{"formula": "HfFe2Ge", "sg": "Fm-3m", "case": "(110) surface, 4.2 Å film", "xc": "MACE-MPA-0 (machine-learned potential)", "surface energy per unit area [J/m2]": 1.76}
{"formula": "Rb3BAs2", "sg": "C2/c", "case": "(110) surface, 19.5 Å film", "xc": "HISS", "remark": "doubtful: it includes the strain energy of another functional's geometry", "surface energy per unit area [J/m2]": 0.21}
{"formula": "Li2TlMnBr6", "sg": "P-1", "case": "(100) surface, 15.6 Å film", "xc": "DFT-LDA", "remark": "doubtful: it includes the strain energy of another functional's geometry", "surface energy per unit area [J/m2]": 0.27}
{"formula": "Pt5Zn2Al", "sg": "Pbam", "case": "(100) surface, 5.4 Å film", "xc": "PET-OMat-S (machine-learned potential)", "surface energy per unit area [J/m2]": 1.62}
{"formula": "rutile-type CaCl2(101) slab", "case": "t_film = 10.4 Å", "xc": "GGA-PBEsol", "remark": "doubtful: the cells may differ in a second way, such as a distortion that only some of them made, so their differences needn't come from the stated change", "surface energy per unit area [J/m2]": 0.32}
{"formula": "Ba3 Cu2 O5(010) slab", "sg": "Immm", "case": "t_film = 6.1 Å", "xc": "WC", "remark": "doubtful: it includes the strain energy of another functional's geometry", "surface energy per unit area [J/m2]": 0.91}
{"formula": "Ba1 Fe1 P1(100) slab", "sg": "P4/nmm", "case": "t_film = 13.3 Å", "xc": "PET-OMat-S (machine-learned potential)", "surface energy per unit area [J/m2]": 0.70}
{"formula": "Ti4AuC2As", "sg": "P-6m2", "case": "(11-20) surface, 6.2 Å film", "xc": "HSE", "remark": "doubtful: it includes the strain energy of another functional's geometry", "surface energy per unit area [J/m2]": 2.13}